crystal; space group; method; absorption of a small sphere in water (400 to 700 nm) [μm²/μm³]; absorption of a small sphere in water (700 to 1350 nm) [μm²/μm³]
ScZr2As3; No. 12; r²SCAN; 13; 8.6
BaLaPtTe3; Cmcm; r2SCAN+rVV10; 8.2; 7.1
TaNb4Pt; No. 11; r²SCAN; 12; 3.0
La2AsSe; No. 141; r2SCAN+rVV10; 9.5; 21
B2 YbIn; -; r²SCAN; 13; 7.0
Pd3Au5; No. 65; r²SCAN; 19; 5.6
Sr3Pd2Sn7; No. 65; r²SCAN; 20; 5.3
BaIr3Zn2; No. 191; r²SCAN; 20; 3.3
Y6C4Te; No. 63; r²SCAN; 15; 6.5
FeGeP6; No. 12; r²SCAN; 5.4; 1.9
Pt8Ga2Sb; C2/m; r²SCAN; 16; 4.8
LaYZn2Ge2; P63/mmc; r²SCAN; 12; 3.2
YSc2Zn3; No. 123; r²SCAN; 16; 6.8
LuRu2Si2; No. 139; r²SCAN; 18; 8.0
ZrVB3; No. 63; r²SCAN; 13; 4.8
ScHfAu6; No. 12; r²SCAN; 19; 5.3
Ir2AgSn4; R-3m; r²SCAN; 17; 5.4
Ca2Pt3AuSi4; No. 115; r²SCAN; 29; 4.6
Heusler ScPd2Ga; -; r²SCAN; 24; 5.5
La3Mg3Ni2; No. 12; r²SCAN; 21; 5.9
Ga2CrTe4; No. 164; r2SCAN+rVV10; 7.0; 4.0
PaSi2; No. 191; r²SCAN; 14; 4.4
RhPdGe; No. 62; r²SCAN; 16; 5.5
Ca3YAu4; No. 229; r²SCAN; 36; 5.5